MnTiCl6 (manganese titanium chloride) (R-3), strained +1.12% in shear between [11-20] and [0001]
functional: HSE06
mean distance to the nearest neighbour: 2.364 Å
shortest distance from Ti to its first shell of neighbours: 2.338 Å
longest distance from Ti to its first shell of neighbours: 2.341 Å